Calculated properties

* ScInN2 in R-3m: LDA a 3.227 Å, lattice parameter c 15.43 Å, calculated density 6.724 g/cm³, mean NN distance 2.246 Å
* monoclinic rubidium potassium chloride RbK5Cl6 in C2/m, (100) plane strained biaxially by +2.25%: GGA-PBEsol a 7.567 Å, lattice parameter b 13.66 Å, lattice parameter c 7.888 Å, calculated density 2.144 g/cm³, mean NN distance 3.132 Å, shortest Cl–X distance (X in the first shell) 3.107 Å
* orthorhombic HfGeO4 in Cmmm, under uniaxial strain of -0.75% in the [010] direction: GGA-PBE a 6.560 Å, lattice parameter b 6.649 Å, lattice parameter c 3.078 Å, calculated density 7.794 g/cm³, mean NN distance 1.956 Å, shortest Ge–X distance (X in the first shell) 1.914 Å
* PtPdNi2Si4 in Pm, +2.4% biaxial strain in the (010) plane: GGA-PBEsol a 5.471 Å, lattice parameter b 3.318 Å, lattice parameter c 5.926 Å, calculated density 8.200 g/cm³, mean NN distance 2.335 Å, shortest Si–X distance (X in the first shell) 2.306 Å
* Ta2TiSi6 in C222: GGA-PBE a 4.768 Å, lattice parameter b 8.286 Å, lattice parameter c 6.603 Å, calculated density 7.361 g/cm³, mean NN distance 2.574 Å
* tetragonal intermetallic CoAgAl in I4mm, under uniaxial strain of +1.6% in the [001] direction: GGA-PBE a 2.905 Å, lattice parameter c 9.990 Å, calculated density 7.635 g/cm³, mean NN distance 2.520 Å, shortest Al–X distance (X in the first shell) 2.397 Å, first-shell Al bond distance (max.) 2.397 Å
* tetragonal ZnLi2OSe in P4/mmm: GGA-PBE a 3.975 Å, lattice parameter c 4.081 Å, calculated density 4.486 g/cm³, mean NN distance 2.163 Å, shortest Li–X distance (X in the first shell) 1.988 Å, first-shell Li bond distance (max.) 1.988 Å
* MgSnO2 in P4mm, at 4 GPa: PBE+D3(BJ) a 3.830 Å, lattice parameter c 4.111 Å, calculated density 4.819 g/cm³, mean NN distance 2.045 Å, shortest Sn–X distance (X in the first shell) 2.198 Å, first-shell Sn bond distance (max.) 2.198 Å
* monoclinic intermetallic Au3InBi in P2/m: GGA-PBEsol a 6.015 Å, lattice parameter b 4.758 Å, lattice parameter c 7.800 Å, calculated density 13.62 g/cm³, mean NN distance 2.785 Å, conventional unit cell angle β 91.80 °
* RbBiO3 in Pm-3m: GGA-PBEsol a 4.264 Å, calculated density 7.335 g/cm³, mean NN distance 2.309 Å, shortest Bi–X distance (X in the first shell) 2.132 Å, first-shell Bi bond distance (max.) 2.132 Å
* monoclinic Cd4SSe3 in Pm: GGA-PBEsol a 6.954 Å, lattice parameter b 4.261 Å, lattice parameter c 7.383 Å, calculated density 5.454 g/cm³, mean NN distance 2.582 Å, conventional unit cell angle β 90.03 °
* B20 RuSi: GGA-PBEsol a 4.690 Å, calculated density 8.316 g/cm³, mean NN distance 2.380 Å, shortest Si–X distance (X in the first shell) 2.380 Å, first-shell Si bond distance (max.) 2.913 Å; vs experiment: a = 4.7 Å (cubic, T^4), density = 8.3 g/cm³ (cubic, T^4)
* tetragonal lanthanum iron aluminum oxide La2FeAlO6 in P4/mmm: GGA-PBE a 3.821 Å, lattice parameter c 7.712 Å, calculated density 6.733 g/cm³, mean NN distance 2.064 Å, shortest La–X distance (X in the first shell) 2.702 Å, first-shell La bond distance (max.) 2.716 Å
* monoclinic SnSSe in Cm, (001) plane strained biaxially by +1.6%: PBE+D3(BJ) a 13.21 Å, lattice parameter b 7.626 Å, lattice parameter c 5.817 Å, calculated density 5.209 g/cm³, mean NN distance 2.653 Å, shortest S–X distance (X in the first shell) 2.610 Å
* tetragonal magnesium manganese telluride Mg3MnTe4 in P-4m2, (001) plane strained biaxially by +1.5%: GGA-PBE a 4.630 Å, lattice parameter c 12.64 Å, calculated density 3.912 g/cm³, mean NN distance 2.792 Å, shortest Mg–X distance (X in the first shell) 2.821 Å, first-shell Mg bond distance (max.) 2.827 Å
* trigonal MoWS3Se in P3m1, (0001) plane strained biaxially by -4.5%: PBE+D3(BJ) a 3.040 Å, lattice parameter c 12.46 Å, calculated density 7.575 g/cm³, mean NN distance 2.400 Å, shortest Se–X distance (X in the first shell) 2.507 Å, first-shell Se bond distance (max.) 2.507 Å